First-principles data

MgCl2 (10-14), top Mg atom (originally bonded to 5 Cl) carrying 1 NH3, cell area 1.56 nm² / r2SCAN+rVV10 / Mg Bader charge: 1.74 e / sum of the Bader charges of the ligands: 0.03 e / outward movement of the Mg atom: 0.28 angstrom / shortest surface bond of the Mg atom: 2.44 angstrom / residual coordination number of the Mg atom to the surface: 5